DFT results

Formula & System & Theory & Remark & d(O–Ir) [angstrom] & r(O_surf–Mo_ads) [angstrom] \\
\hline
(2×2) phase of fcc-site O on Ir(111) at 1/4 ML coverage & surface O atom (bonded to Ir, and to Mo of the adsorbate; 0.9 Å above the adsorbate-free surface's top heavy atom) beside reacted MoCl5 (split into Cl4Mo (on Ir and O) and Cl (on Ir)), areal coverage of 0.98 per square nanometer & r2SCAN+rVV10 & other products may be lower & 2.08 & 1.75 \\